Compound & System & Method & Remark & E(+1/0) − EV in terms of the 4H-SiC valence band edge [eV] & +1/0 charge-transition level with respect to the 4H-SiC CBM, positive below it [eV] & Thermodynamic charge-state transition energy (+1/0) measured from the valence band top of amorphous SiO₂ [eV] & Thermodynamic transition level (+1/0), energy below the conduction band minimum of amorphous SiO₂ [eV] \\
\hline
substitutional Si at the C site near the interface between SiO₂ and the polar faces of 4H-SiC & 3.8 Å into the 4H-SiC from interface 1, the Si face, (0001), of 4H-SiC against SiO2, at a site bonded to 4 Si & hybrid DFT (HSE06) & one site in one model; this method missed its lab check & 0.25 & 2.89 & 2.37 & 5.10 \\